Relaxed structures from a DFT study of the aqueous cleavage of the Ga-O bond of Ga(OH)2(H2O)-OGa(OH)2(H2O) (a cluster model of Ga2O3) by HCl; 3 further explicit waters, its parts already together

They can include metastable forms and fragments. Learned potentials proposed many of the starting structures.

The products' complex (1 Cl, 2 Ga, 15 H and 10 O atoms, singlet), relaxed in B3LYP-D4 in a continuum of water:
28
pbc="F F F"
O -0.441 -0.127 1.972
Ga -0.364 -1.845 1.085
O -1.316 -3.059 2.077
O 1.465 -2.058 0.92
O -1.158 -1.666 -0.589
Ga -0.303 1.954 -0.906
O -0.41 0.338 -1.954
O -1.987 2.349 -0.279
O 0.767 1.642 0.565
Cl 0.526 3.456 -2.305
O 1.992 -0.304 -2.765
O -2.843 0.876 1.776
O 2.813 -0.064 -0.197
H 1.595 1.178 0.304
H -0.92 -3.197 2.95
H 2.367 -0.847 0.242
H 0.489 0.08 -2.339
H -2.62 2.548 -0.986
H -2.608 1.469 1.008
H 1.702 -2.914 0.534
H -1.387 0.232 2.01
H -2.123 -1.745 -0.557
H 2.381 0.381 -3.33
H 2.433 -0.201 -1.882
H -0.742 -0.477 -1.406
H -3.123 1.47 2.489
H 3.731 -0.063 0.11
H 0.084 0.594 1.456

The reactants' complex (1 Cl, 2 Ga, 15 H and 10 O atoms, singlet), relaxed in B3LYP-D4 in a continuum of water:
28
pbc="F F F"
O -3.782 0.631 0.64
Ga -2.017 0.633 0.155
O -1.346 2.339 -0.061
O -1.519 -0.477 -1.272
O -0.905 -0.207 1.494
Ga 0.744 -1.031 1.106
O 1.759 0.303 0.166
O 1.626 -1.822 2.467
O 0.179 -2.187 -0.304
Cl 0.389 1.037 3.914
O 0.879 0.25 -2.311
O 1.035 2.538 1.182
O 1.937 -2.295 -2.194
H -4.131 -0.27 0.72
H -2.004 3.022 0.139
H 1.552 1.239 0.551
H -2.261 -0.731 -1.842
H 1.504 0.342 -0.81
H 1.57 -1.232 3.24
H -0.569 -1.683 -0.776
H -0.767 0.309 2.333
H 0.903 1.049 -2.857
H 0.133 2.561 0.758
H -0.073 0.081 -2.086
H 0.864 2.237 2.104
H 0.888 -2.346 -1.02
H 1.723 -2.895 -2.927
H 1.691 -1.395 -2.507

The reactants' complex (1 Cl, 2 Ga, 15 H and 10 O atoms, singlet), relaxed in B3LYP-D4 in a continuum of water:
28
pbc="F F F"
O 2.949 1.696 -1.592
Ga 1.515 0.568 -1.729
O 0.129 1.218 -2.785
O 1.82 -1.214 -2.199
O 0.546 0.439 -0.085
Ga -1.042 -0.671 0.237
O -1.8 0.032 -1.532
O -2.577 -1.698 0.531
O -0.159 -1.296 2.024
Cl 2.224 0.547 2.55
O -1.88 0.951 1.164
O -0.28 2.425 2.645
O -0.051 -2.228 -0.7
H 3.7 1.268 -1.153
H 0.243 1.029 -3.728
H 0.577 1.936 2.668
H 2.714 -1.516 -1.976
H -1.126 0.505 -2.129
H -2.353 -2.556 0.92
H -0.786 -1.305 2.766
H 0.621 -0.755 2.327
H 1.129 0.543 0.704
H -1.267 1.522 1.724
H -2.626 0.701 1.733
H 0.703 -1.943 -1.318
H -0.077 3.271 2.216
H -2.201 -0.674 -2.064
H -0.646 -2.793 -1.218
